Computed values

We ran DD-PBE0 on interstitial hydrogen in amorphous tin zinc oxide (Sn:Zn = 1:1) (remark: a learned potential made the glass; the activation energy is too high, to judge by measurements on In-Ga-Zn oxides) and found that its sample-to-sample standard deviation of the long-range migration barrier out of the deepest site, charge state +1 is 0.12 eV.